Computed values

tetragonal InSbO4 (space group I4_1md, No. 109); an estimate of the branch point (r2SCAN); charge neutrality level above the VBM: 2.68 eV